First-principles data

Task: estimate the ωB97M-V/SMD//B3LYP-D4 with no outer waters result for aqueous [Te(H3SiO4)(OH)3] (seesaw, singlet, ligand bound by 1 O, protonated at O ×3; ligand, in any protonation state: silicate).
Answer: intrinsic atomic orbital charge on Te 2.12 e, intrinsic atomic orbital charge on the H3SiO4 ligand -0.63 e, mean intrinsic atomic orbital charge per hydroxide ligand -0.50 e and intrinsic atomic orbital charge on the most positive H 0.428 e